Simulation summary

At the r2SCAN+D3(BJ)-ATM level, Al<sub>2</sub>PSb (Pmc2<sub>1</sub>) (+2.4% uniaxial strain along [001], other dimensions held) (remark: doubtful) shows a mean clamped-ion dielectric constant of 9.050 and a long-wavelength index of refraction (isotropic average) of 3.008.